Ni₂PdZn₃Zr₃ in P-62m, #189 by DFT-r2SCAN → PDOS(E_F) of zirconium 4d orbitals per eV per atom of Zr 0.97, PDOS(E_F) of nickel 3d orbitals per eV per atom of Ni 0.37, PDOS(E_F) of palladium 4d orbitals per eV per atom of Pd 0.16, PDOS(E_F) of zinc 3d orbitals per eV per atom of Zn 0.011